Computed values

* scandium gallium fluoride (ScGaF$_{6}$) (space group R$\bar{3}$, no. 148): DFT-PBE elastic Debye temperature θ$_{D}$ 378.0 K
* Ca$_{3}$La$_{3}$Pb$_{2}$ intermetallic (space group R$\bar{3}$m, no. 166), neutral Pb vacancy (V$_{Pb}$) (site 2 of 2), 32-atom cell: DFT (r2SCAN) mean outward displacement of first-shell atoms from the defect site 0.081 Å, maximum atomic displacement in the host lattice 0.089 Å